* baddeleyite-type HfO2, N at the O position (4-fold site), dopant: N, 12.5%: r2SCAN net magnetic moment of the simulation cell (spin only) 1 μB, maximum local spin moment 0.516 μB
* ferroelectric LiTaO3(11-20) slab, 5.1 Å thick layer: vdW-DF-C09 IP 6.3 eV
* TiFeI6 (R3, rhombohedral), two-dimensional (2D) nanosheet, 2 monolayers: rVV10 nearest-neighbor distance averaged over all atoms 2.788 Å, thickness between the outermost atoms 9.827 Å, average spacing between adjacent layers 6.590 Å
* BiSbSeTe2 (C2/m, monoclinic), two-dimensional (2D) nanosheet, 1 layer thick: HSE06@PBE IP 5.4 eV
* InAl6P7 (Cm), neutral P vacancy (site 5 of 7), 42-atom cell: PBEsol (remark: doubtful: the moment doesn't fit the electron count, so bands are partly filled on this k-mesh) net magnetic moment of the simulation cell (spin only) 0.879 μB, maximum local spin moment 0.052 μB
* LiNiO6I (P312, trigonal): vdW-DF2 calculated bandgap energy 1.1 eV
* Fe2PtPd (Pmmm): PBEsol lattice parameter a 2.679 Å, lattice parameter b 3.707 Å, c 5.362 Å, crystallographic density D_x 12.88 g/cm3, nearest-neighbor distance averaged over all atoms 2.648 Å, shortest interatomic contact 2.645 Å
* ordered BaTi0.5Zr0.5O3 (P4/mmm, tetragonal): PBE V/N 14 Å³ per atom
* SiGe2N4 (P21/m), neutral N vacancy (site 4 of 4), 28-atom cell, from the pure elements: MACE-MPA-0 (machine-learned potential) defect formation energy 2.1 eV
* Ti3SeS2 (Cm), Hf substituting for Ti (next to 3 S and 3 Se), 1 in 18: PBEsol lattice parameter a 8.662 Å, lattice parameter b 3.281 Å, c 6.544 Å, doped-site bond distance d_avg, averaged over the 6 nearest neighbours 2.545 Å, relative change in volume per atom 1.065 %
* Hf3Co2Ge3 (Cmcm, orthorhombic): PBE density of electronic states g(E) within roughly 0.4 eV on either side of the Fermi level 0.696 states/eV per atom
* GeSi2N4 (Cc, monoclinic), neutral native N interstitial, 28 atoms per supercell: PBEsol maximum atomic displacement in the host lattice 0.709 Å
* HfTi3CN (Amm2), neutral Hf vacancy, 24-atom cell, from the pure elements: PBEsol defect formation energy 4.8 eV
* RhCo (P-6m2), (11-20) surface, 9.2 Å film: PET-OMat-S (machine-learned potential) specific surface energy 2.4 J m-2
* periclase (MgO), Bi at the Mg position, site fraction 1/16: LDA (remark: doubtful) net magnetic moment of the simulation cell (spin only) 0.483 μB, maximum local spin moment 0.131 μB
* LuPd3 (Pm-3m), neutral Lu-on-Pd antisite, 32-atom cell, Lu-rich: PBEsol (remark: doubtful) defect formation energy -1.5 eV